| compound | symmetry | case | functional | result |
|---|---|---|---|---|
| Cr2TiO4 | C2/c | - | BEEF-vdW | largest on-site spin moment 3.399 Bohr magnetons |
| AgCuAl3 | I4mm, no. 107 | (110) facet, 7.9 Å slab | mBEEF | WF 4.53 eV |